compound & symmetry & case & theory & remark & result \\
\hline
manganese zinc telluride MnZnTe$_2$ & #164 & (10-10) surface, 14.2 Å film & DFT-LDA & - & N(E) within ~0.2 eV of E$_F$ 0.428 states/eV per atom; degree of spin polarisation around E$_F$ 0.90 %; largest atomic spin magnetic moment 4.351 μ_B \\
(11-20) ordered Ge$_{2.5}$Si$_{0.5}$C surface & #156 & 5.4 Å film & PET-OMAD-S (machine-learned potential) & - & surface formation energy 0.79 J m⁻² \\
RuFe & Pm-3m & (110) surface, 10.5 Å film & CHGNet 0.3.0 (machine-learned potential) & - & surface formation energy 1.10 J m⁻² \\
(11-20) caesium oxide surface & #166 & 10.6 Å film & r2SCAN meta-GGA & - & E$_{vac}$ − E$_{VBM}$ 2.01 eV \\
(11-20) dicalcium nitride surface & #166 & 5.3 Å film & WC & doubtful: it includes the strain energy of another functional's geometry & surface formation energy 1.11 J m⁻² \\
ordered Zn$_{0.5}$Cd$_{0.5}$S$_{0.5}$Se$_{0.5}$ & #6 & - & Stillinger-Weber (force field) & - & excess enthalpy over a mechanical mixture of R3m Zn$_2$SSe and R3m Cd$_2$SSe 16.29 meV/atom \\
ordered GaTe$_{0.25}$Se$_{0.25}$S$_{0.5}$ & #156 & $\mathrm{Sb_{Te}}$, 1 in 4 & rev-vdW-DF2 & doubtful: the moment doesn't fit the electron count, so bands are partly filled on this k-mesh & total magnetic moment per cell 0.556 μ_B; largest atomic spin magnetic moment 0.103 μ_B \\
Ge2BiSbTe5 & Cm & - & DFT-LDA & doubtful: the gap is so narrow that the bands may be crossed or inverted & calculated band gap E$_g$ 0.04 eV \\
(10-10) wurtzite boron phosphide surface & #186 & 16.5 Å film & HSE06 hybrid DFT & - & electron affinity χ 4.17 eV \\
ordered Na$_{0.25}$Li$_{0.75}$BO$_2$ & #1 & - & DFT (PBEsol) & doubtful: the cell and its end members may not have kept one structure & excess enthalpy over a mechanical mixture of P21/c LiBO$_2$ and P21/c NaBO$_2$ 17.87 meV/atom \\
MoSSe & - & Bi substituting for Mo (next to 4 S and 2 Se) in a sheet, 8.33% Bi & HSE06@PBE & - & E$_{vac}$ − E$_{VBM}$ 5.45 eV \\
tantalum palladium sulfide Ta$_2$PdS$_6$ & #12 & freestanding sheet, 2 layers & PBE+D3(BJ) & - & average nearest-neighbor distance 2.407 Å; thickness d from the bottommost to the topmost atom 9.401 Å; mean interlayer spacing ⟨d⟩ 5.740 Å \\
(1 1 0) Ti$_2$SnN$_3$Br surface & #123 & 6.5 Å film & PET-OMat-S (machine-learned potential) & - & surface formation energy 0.05 J m⁻² \\
In$_2$GaPAs$_2$ & #1 & $\mathrm{In_{Ga}}^{0}$ (next to 3 As and 1 P), 24-atom cell & DFT (PBE) & - & mean outward relaxation of the nearest neighbours around the defect 0.121 Å; largest host-atom relaxation distance 0.150 Å \\
HfSSe & - & $\mathrm{V_{Hf}}^{0}$ (next to 1 S and 5 Se) in a sheet, 27-atom cell & DFT (PBE) & doubtful & electron affinity χ 4.86 eV \\
(0 1 0) nickel germanide surface & #59 & 6.7 Å film & DFT (PBEsol) & - & work function 4.45 eV \\
nickel indium antimonide Ni$_2$InSb & #31 & (1 0 0) surface, 7.6 Å film & r2SCAN meta-GGA & - & N(E) within ~0.2 eV of E$_F$ 0.495 states/eV per atom \\
ordered Hf$_{0.25}$Zr$_{0.25}$Ti$_{0.5}$S$_2$ & #10 & - & DFT-LDA & doubtful: it includes the strain energy of another functional's geometry & formation enthalpy -1.56 eV per atom \\
HfZrNb2O8 & Pm & - & DFT (PBEsol) & - & atomic volume 10.9 Å^3/atom \\
(1 1 0) full-Heusler CrCo$_2$Si surface & - & 7.9 Å film & DFT (PBEsol) & - & surface formation energy 2.46 J m⁻² \\
ordered Zr$_{0.5}$Ti$_{0.5}$H & #47 & $\mathrm{Mn_{Ti}}$, 1 in 8 & PET-OMat-S (machine-learned potential) & - & ΔE$_{sub}$ 1.03 eV \\
Sn$_3$GeSi$_2$ & #44 & - & DFT (PBE) & doubtful & N(E) within ~0.2 eV of E$_F$ 0.066 states/eV per atom \\
WSSe & #156 & freestanding sheet, 4 layers & r²SCAN+D3(BJ) & doubtful & electron affinity χ 3.42 eV \\
(1 1 0) B2 nickel monoaluminide surface & #221 & 10.1 Å film & DFT (PBE) & - & surface formation energy 1.71 J m⁻² \\
palladium nickel silicide PdNiSi$_4$ & #166 & (11-20) surface, 5.9 Å film & rev-vdW-DF2 & doubtful: it includes the strain energy of another functional's geometry & surface formation energy 1.21 J m⁻² \\
(1 0 0) ordered Sn$_{0.5}$Ge$_{0.5}$O$_2$ surface & #31 & 9.3 Å film & rigid-ion Morse (force field) & - & surface formation energy 2.18 J m⁻² \\
(0 0 1) pyrite-type CdS$_2$ surface & - & 6.3 Å film & DFT (PBEsol) & - & E$_{vac}$ − E$_{VBM}$ 5.12 eV \\
ordered GeS$_{0.5}$Se$_{0.5}$ & #11 & - & rVV10 & - & atomic volume 23.6 Å^3/atom \\
Ge2ScBiSeTe4 & Cm & - & DFT (PBEsol) & - & mean interatomic distance between bismuth and its 6 nearest neighbouring atoms 3.036 Å; mean interatomic distance between scandium and its 6 nearest neighbouring atoms 2.897 Å \\
PtCuAl$_3$ intermetallic & #156 & - & PET-MAD-S 1.6 (machine-learned potential) & without LO-TO splitting & highest optical phonon frequency at Γ 378 cm-1 \\
ordered CaTe$_{0.75}$Se$_{0.25}$ & #221 & - & DFT-LDA & - & effective mass of electrons 0.30 mₑ \\
(11-20) yttrium orthoaluminate surface & #167 & 5.3 Å film & DFT (PBE) & - & surface formation energy 1.11 J m⁻² \\